DFT results

We ran HSE03 on a (010) slab of In3AsS3 (Cm) (10.1 Å thick layer) and found that its electron affinity is 4.34 eV.
When a (110) slab of PbCO2Cl (C2/m) (4.1 Å thick layer) is calculated with LDA, the electron affinity is 4.01 eV.
When a (010) slab of Cd4ZnS4Se (Imm2) (6.1 Å thick layer) is calculated with r²SCAN, the electron affinity is 3.94 eV.
When a (100) slab of CdHgSSe (Pmn2_1) (10.6 Å thick layer) is calculated with r²SCAN, the electron affinity is 4.56 eV.
We ran HISS+SOC on a (100) slab of CsAc2F7 (Cmmm) (7.8 Å thick layer) and found that its electron affinity is 1.23 eV.
We ran HSE12 on a (11-20) slab of Na4AgI5 (R-3m) (8.9 Å thick layer) and found that its electron affinity is 2.24 eV.
We ran vdW-DF-cx on the Ti_V defect in a sheet of V2CdBr6 (1 out of 10) and found that its electron affinity is 3.75 eV.
When a (0001) slab of CmCl3 (P6_3/m) (6.2 Å thick layer) is calculated with PBEsol, the electron affinity is 4.48 eV.
When a (110) slab of Al2Se3 (Imm2) (7.3 Å thick layer) is calculated with HSE06, the electron affinity is 3.49 eV.
When a (001) slab of LiPoO2Br (P2_1/m) (14.3 Å thick layer) is calculated with SG4, the electron affinity is 3.82 eV.
We ran HISS on the Zr_Ti defect in a sheet of TiCl2 (1 out of 12) and found that its electron affinity is 3.12 eV.
When a (11-20) slab of Ga3AlAs4 (P3m1) (4.0 Å thick layer) is calculated with r²SCAN, the electron affinity is 3.67 eV.
We ran MS-PBEl on a (10-10) slab of CsKNa2Te2 (P-3m1) (13.9 Å thick layer) and found that its electron affinity is 2.25 eV.
We ran r2SCAN+D4 on a (010) slab of Mg2AgInS4 (Cm) (6.1 Å thick layer) and found that its electron affinity is 4.11 eV.
We ran LDA on the (100) surface of Na4GaI5 (C2/m) (6.6 Å film) and found that its electron affinity is 2.84 eV.
We ran r2SCAN+D3(BJ) on a nanosheet of HBiSe2O6 (Cc) (3 monolayers) (remark: doubtful) and found that its electron affinity is 2.31 eV.
When a nanosheet of CdZn2Se3 (P2_1/m) (1L) is calculated with optPBE-vdW, the electron affinity is 4.16 eV.
When a (010) slab of CuCdGaS3 (Cm) (5.7 Å thick layer) is calculated with PBEsol, the electron affinity is 4.08 eV.
When a (11-20) slab of ScCuO2 (approximately 10 Å thick) is calculated with optPBE-vdW, the electron affinity is 2.30 eV.
We ran HSE06+D3(BJ) on a nanosheet of Sb6Se4Te5 (C2/m) (2 monolayers) and found that its electron affinity is 4.56 eV.
We ran rSCAN on a (11-20) slab of Pb4GeTe5 (R-3m) (8.9 Å thick layer) and found that its electron affinity is 3.89 eV.
We ran HSE06 on a (001) slab of Ge3Si (P2_1/m) (slab thickness 13.0 Å, H-passivated) and found that its electron affinity is 3.56 eV.
We ran PBEsol on a (11-20) slab of InAlTe2 (R3m) (8.1 Å thick layer) and found that its electron affinity is 4.38 eV.
We ran LDA on a (11-20) slab of K3Cl2I (P-3m1) (11.4 Å thick layer) and found that its electron affinity is 2.08 eV.
When the (100) surface of In5PAs2Sb2 (Imm2) (4.4 Å film) is calculated with HSE06, the electron affinity is 3.39 eV.
We ran PBEsol on the (100) surface of In3Ga2As3Sb2 (Imm2) (8.6 Å film) and found that its electron affinity is 4.01 eV.
We ran TASK on a (001) slab of orthorhombic TlO4Cl (3.7 Å thick layer) and found that its electron affinity is 1.40 eV.
We ran HSE06 on a (100) slab of HgZn2S3 (Imm2) (3.9 Å thick layer) and found that its electron affinity is 3.40 eV.
When a nanosheet of BiSF (P3m1) (2 monolayers) is calculated with mBEEF (remark: doubtful), the electron affinity is 6.16 eV.
When a sheet of CoSI (C2/m) (1 layer) is calculated with LDA, the electron affinity is 4.75 eV.
We ran r²SCAN on the (010) surface of Ti2Se3 (P21/m) (7.0 Å film) and found that its electron affinity is 4.83 eV.
When a (001) slab of PtBiS (P2_13) (6.3 Å thick layer) is calculated with r2SCAN+SOC, the electron affinity is 4.38 eV.